Computed values

Q: What does rev-vdW-DF2//r2SCAN+rVV10 give for the reaction Fe(CO)2* + 2 Cl* → Fe vacancy + FeCl2(CO)2(g) at a top Fe atom (originally bonded to 5 Cl) on (10-14) surface of FeCl2 (1.50 nm² surface cell) (remark: not checked against measurements; includes a rearrangement of the surface; its electronic state is in doubt; the vacancy's form may be peculiar to r2SCAN+rVV10)?
A: The energy cost of releasing the etch product from the surface into the gas phase is 1.16 eV.

Q: What does HSE06-D3(BJ)//r2SCAN+rVV10 give for the reaction ZrBr* + 3 F* → ZrF3Br(g) at the added Zr atom (originally bonded to 6 F) on β-phase ZrF4(100) with a single added ZrF4 unit (1.54 nm² surface cell) (remark: not checked against measurements)?
A: The energy cost of releasing the etch product from the surface into the gas phase is 1.58 eV.

Task: estimate the ωB97M-V//r2SCAN+rVV10 result for the reaction LaCl3(CO)2* + 3 H* (on O) → La vacancy holding 3 H + LaCl3(CO)2(g) at a top La atom (originally bonded to 6 O) on adsorbate-free hexagonal La2O3(0001) surface (1.20 nm² surface cell) (remark: not checked against measurements; a state may be metastable; the last uptake includes an O atom's return to its site).
Answer: energy cost of releasing the etch product from the surface into the gas phase 4.71 eV

Task: estimate the rev-vdW-DF2//r2SCAN+rVV10 result for the reaction W(CO)2* → W(CO)2(g) at the added W atom (originally bonded to 4 W) on W(110) with an adatom (1.77 nm² cell) (remark: not checked against measurements; a state may be metastable).
Answer: energy cost of releasing the etch product from the surface into the gas phase 8.02 eV

Q: What does r2SCAN+rVV10 give for the reaction Sn(C2H5)* + 3 F* → Sn vacancy + SnF3(C2H5)(g) at a top Sn atom (originally bonded to 5 O and 1 F) on SnO2(110) (rutile, fluorinated, F coverage 9.3 nm⁻²) (1.29 nm² surface cell) (remark: not checked against measurements; a state may be metastable; sensitive to the slab's thickness)?
A: The energy cost of releasing the etch product from the surface into the gas phase is 5.79 eV.

Task: estimate the RPBE//r2SCAN+rVV10 result for the reaction Ni(HCOO)* + F* → Ni vacancy + NiF(HCOO)(g) at a top Ni atom (originally bonded to 5 F) on (110) surface of NiF2 (1.20 nm² surface cell) (remark: not checked against measurements).
Answer: energy cost of releasing the etch product from the surface into the gas phase 2.88 eV

Task: estimate the RPBE//r2SCAN+rVV10 result for the reaction GaBr* + 2 F* → GaF2Br(g) at the added Ga atom (originally bonded to 6 F) on GaF3(01-12) with a single GaF3 unit added (2.01 nm² surface cell) (remark: not checked against measurements).
Answer: energy cost of releasing the etch product from the surface into the gas phase 0.86 eV

Q: What does RPBE//r2SCAN+rVV10 give for the reaction LaH2* + Cl* → La vacancy + LaH2Cl(g) at a top La atom (originally bonded to 8 Cl) on LaCl3(10-10) (1.96 nm² cell) (remark: not checked against measurements)?
A: The energy cost of releasing the etch product from the surface into the gas phase is 3.45 eV.

Task: estimate the ωB97M-V//r2SCAN+rVV10 result for the reaction Hf(NH2)* + 3 F* → Hf vacancy + HfF3(NH2)(g) at a top Hf atom (originally bonded to 6 F; already out on the surface, 6.3 Å from its lattice site) on fluorinated m-HfO2(-111) with 18.3 F/nm² (1.31 nm² cell of a rebuilt version of the surface) (remark: not checked against measurements; the surface has many rebuilt forms, and lower ones may exist; the surface is metastable, as it has a lower form).
Answer: energy cost of releasing the etch product from the surface into the gas phase 2.89 eV

Task: estimate the r2SCAN+rVV10 result for the reaction Si(SCH3)4* + 4 H* (on O) → Si vacancy holding 4 H + Si(SCH3)4(g) at a top Si atom (originally bonded to 4 O) on a-SiO2 carrying 1.4 free OH nm⁻² (1.45 nm² surface cell) (remark: not checked against measurements; a state may be metastable; another Si also takes a fifth neighbour, which the equation doesn't show; one patch of a glass that a learned potential made; the site is in a strained three-membered ring; the surface is metastable, as it has a lower form).
Answer: energy cost of releasing the etch product from the surface into the gas phase 1.24 eV

Task: estimate the r2SCAN+rVV10 result for the reaction Cu(TMEDA)* + Br* → Cu vacancy + CuBr(TMEDA)(g) (TMEDA = tetramethylethylenediamine) at a top Cu atom (originally bonded to 3 Br) on (110) surface of CuBr (1.78 nm² surface cell) (remark: not checked against measurements; the whole slab distorted, so it may not be the real surface).
Answer: energy cost of releasing the etch product from the surface into the gas phase 1.97 eV

Task: estimate the HSE06-D3(BJ)//r2SCAN+rVV10 result for the reaction Li(NH2)* → Li vacancy + Li(NH2)(g) at a top Li atom (originally bonded to 5 F) on (100) surface of LiF (1.18 nm² surface cell) (remark: not checked against measurements).
Answer: energy cost of releasing the etch product from the surface into the gas phase 3.67 eV

Q: What does RPBE//r2SCAN+rVV10 give for the reaction Hf(tfac)4* → Hf vacancy + Hf(tfac)4(g) (tfac = trifluoroacetylacetonate) at a top Hf atom (originally bonded to 4 O and 3 Cl) on chlorinated monoclinic HfO2(-111) surface at a Cl coverage of 9.2 nm⁻² (1.31 nm² surface cell) (remark: not checked against measurements; crowded by its periodic images; includes the strain of a crowded layer; may include a rearrangement of the surface)?
A: The energy cost of releasing the etch product from the surface into the gas phase is -0.57 eV.

Q: What does r2SCAN+rVV10 give for the reaction ZnI2* → Zn vacancy + ZnI2(g) at a top Zn atom (originally bonded to 4 Cl) on δ-ZnCl2(100) (1.82 nm² cell) (remark: not checked against measurements)?
A: The energy cost of releasing the etch product from the surface into the gas phase is 2.49 eV.

Task: estimate the rev-vdW-DF2//r2SCAN+rVV10 result for the reaction Ti(Me2amd)3* + F* → Ti vacancy + TiF(Me2amd)3(g) (Me2amd = N,N'-dimethylacetamidinate) at a top Ti atom (originally bonded to 4 O and 2 F) on fluorinated anatase TiO2(101) at 10.3 F/nm² (1.16 nm² surface cell) (remark: not checked against measurements; a state may be metastable; crowded by its periodic images).
Answer: energy cost of releasing the etch product from the surface into the gas phase 2.60 eV

Task: estimate the rev-vdW-DF2//r2SCAN+rVV10 result for the reaction Sc(NH2)* + 2 F* → Sc vacancy + ScF2(NH2)(g) at a top Sc atom (originally bonded to 5 F) on five-coordinate site of ScF3(100) (1.62 nm² surface cell) (remark: not checked against measurements; includes a rearrangement of the surface; the vacancy's form may be peculiar to r2SCAN+rVV10).
Answer: energy cost of releasing the etch product from the surface into the gas phase 5.27 eV